DFT results

Within HSE06, a stack of pseudomorphic Si0.5Ge0.5 on Si(001) (interface 2) (remark: not checked against measurements) is found to have a conduction band offset (CBM of Si less that of Si0.5Ge0.5) of -0.12 eV.